At the DFT-r2SCAN level, tetragonal In₄Au₃AgBa₂ (space group P4̄m2, No. 115) shows a shortest Au–In bond length of 2.76 Å, a shortest Ag–In bond length of 2.79 Å and a shortest Ba–Ag bond length of 3.67 Å.

According to r2SCAN+rVV10, monoclinic SnPaBr₆ (space group C2/m, No. 12) has a shortest Pa–Br bond length of 2.79 Å and a shortest Sn–Br bond length of 2.95 Å.

At the r2SCAN+rVV10 level, triclinic C₆H₆ClCuNO₃ (space group P1̄, No. 2) shows a shortest H–O bond length of 0.98 Å, a shortest H–C bond length of 1.08 Å, a shortest C–O bond length of 1.24 Å, a shortest N–C bond length of 1.34 Å, a nearest-neighbour spacing d(C–C) of 1.38 Å and a shortest Cu–O bond length of 1.92 Å.

At the r2SCAN+rVV10 level, cubic Sc₃Te₃Se (space group I4₁32, No. 214) shows a shortest Sc–Se bond length of 2.80 Å and a shortest Sc–Te bond length of 2.88 Å.

At the DFT-r2SCAN level, tetragonal Rh₄Ni₄Co (space group I4/mmm, No. 139) shows a shortest Co–Rh bond length of 2.51 Å and a nearest-neighbour spacing d(Ni–Ni) of 2.52 Å.

At the DFT-r2SCAN level, orthorhombic Pd₅NaAs₂ (space group Immm, No. 71) shows a shortest Pd–As bond length of 2.42 Å and a shortest Na–As bond length of 3.10 Å.

According to DFT-r2SCAN, orthorhombic Al₅Co₆Zr (space group Cmmm, No. 65) has a shortest Co–Al bond length of 2.47 Å and a shortest Zr–Co bond length of 2.56 Å.

According to r2SCAN+rVV10, triclinic C₈H₇O₉Tb (space group P1̄, No. 2) has a shortest H–O bond length of 0.98 Å, a shortest H–C bond length of 1.09 Å, a shortest C–O bond length of 1.23 Å and a shortest Tb–O bond length of 2.28 Å.

At the DFT-r2SCAN level, LaCeH4 (space group P4/mmm) shows a shortest Ce–H bond length of 2.41 Å and a shortest La–H bond length of 2.45 Å.

According to r2SCAN+rVV10, rhombohedral SnTl₃Br₆ (space group R3̄, No. 148) has a shortest Sn–Br bond length of 2.63 Å and a shortest Tl–Br bond length of 3.16 Å.

At the DFT-r2SCAN level, monoclinic Zr₂CrNa₂S₆ (space group C2/m, No. 12) shows a shortest Cr–S bond length of 2.45 Å, a shortest Zr–S bond length of 2.58 Å and a shortest Na–S bond length of 2.83 Å.

At the DFT-r2SCAN level, tetragonal Pd₃Mn₂ (space group I4/mmm, No. 139) shows a shortest Mn–Pd bond length of 2.65 Å.